First-principles data

Formula; Space group; Case; Method; Result
Li5Fe4Si6O20; P1; -; r2SCAN+U; "density 2.97 g/cm³; E_compound − E_competing phases 58 meV per atom"
YFe4Ge2; P42/mnm; non-spin-polarized; DFT-r2SCAN; heat of formation 0.09 eV/atom